## amorphous In-Ga-Zn oxide (In:Ga:Zn = 4:1:1), O atom (bonded to 3 In; 3.11 Å from the defect) at an O vacancy (charge 0; the missing O was bonded to 3 In and 1 Zn; nearest metals Zn at 1.9 Å, In at 2.0 Å, In at 2.1 Å, In at 2.3 Å and In at 3.7 Å)
r²SCAN results
remark: such values missed their lab check; a learned potential made the glass; it may ionize in a larger cell
quadrupole coupling C_Q of ¹⁷O: 4.84 MHz
field-gradient asymmetry η: 0.52

## amorphous In-Ga-Zn-O (In:Ga:Zn = 1:4:1), O atom (bonded to 1 In and 2 Ga; 2.94 Å from the defect) at an O vacancy holding one H (charge +1; as H on metal; the missing O was bonded to 3 Ga; nearest metals Ga at 1.8 Å, Ga at 2.0 Å, Ga at 2.1 Å, Ga at 2.8 Å and Ga at 3.4 Å)
r²SCAN results
remark: such values missed their lab check; a learned potential made the glass
quadrupole coupling C_Q of ¹⁷O: 5.87 MHz
field-gradient asymmetry η: 0.60

## amorphous In-Ga-Zn-O (In:Ga:Zn = 1:3:2), O atom (bonded to 1 In and 2 Ga at 1.83 to 2.26 Å), defect-free, quenched sample 7
r²SCAN results
remark: such values missed their lab check; a learned potential made the glass
quadrupole coupling C_Q of ¹⁷O: 5.59 MHz
field-gradient asymmetry η: 0.80

## low-density a-InGaZnO4 (ρ = 5.53 g/cm³), O atom (bonded to 1 Ga and 2 Zn at 1.78 to 1.95 Å), defect-free, quenched sample 8
HSE06 on r2SCAN geometries results
remark: such values missed their lab check; a learned potential made the glass
quadrupole coupling C_Q of ¹⁷O: 5.38 MHz

## amorphous In-Ga-Zn-O (In:Ga:Zn = 1:1:4), O atom (bonded to 1 In and 3 Zn; 2.79 Å from the defect) at an O vacancy holding one H (charge -1; as H on metal; the missing O was bonded to 1 In, 1 Ga and 1 Zn; nearest metals Ga at 2.0 Å, In at 2.1 Å, Zn at 2.4 Å, In at 3.2 Å and Zn at 3.5 Å)
LAK on r2SCAN geometries results
remark: such values missed their lab check; a learned potential made the glass; it may ionize in a larger cell; metals trap two of the electrons, and in HSE06 such forms are almost never as stable as charge +1
quadrupole coupling C_Q of ¹⁷O: -0.63 MHz

## amorphous In-Ga oxide (In:Ga = 1:1), O atom (bonded to 2 In and 1 Ga at 1.85 to 2.15 Å) (the lower in coupling of 2 such), defect-free, quenched sample 4
LAK on r2SCAN geometries results
remark: such values missed their lab check; a learned potential made the glass
quadrupole coupling C_Q of ¹⁷O: 3.54 MHz

## amorphous In-Ga-Zn-O (In:Ga:Zn = 5:1:6), O atom (bonded to 3 In and 1 Zn; to 3 In without the defect; 3.20 Å from the defect) at interstitial H (charge -1; as a hydroxyl; nearest metals Zn at 2.4 Å, Zn at 2.5 Å, In at 2.5 Å, Zn at 2.5 Å and In at 2.9 Å)
LAK on r2SCAN geometries results
remark: such values missed their lab check; a learned potential made the glass; metals trap two of the electrons, and in HSE06 such forms are almost never as stable as charge +1; includes a lasting rearrangement of the glass; the sign means little, as η is near 1
quadrupole coupling C_Q of ¹⁷O: -2.69 MHz

## amorphous In-Ga-O with In:Ga = 2:1, O atom (bonded to 2 In and 1 Ga; 2.92 Å from the defect) at an O vacancy holding one H (charge -1; as H on metal; the missing O was bonded to 3 In and 1 Ga; nearest metals In at 1.7 Å, Ga at 2.2 Å, In at 2.2 Å, Ga at 2.5 Å and Ga at 3.5 Å)
r²SCAN results
remark: such values missed their lab check; a learned potential made the glass; metals trap two of the electrons, and in HSE06 such forms are almost never as stable as charge +1
quadrupole coupling C_Q of ¹⁷O: 3.51 MHz
field-gradient asymmetry η: 0.79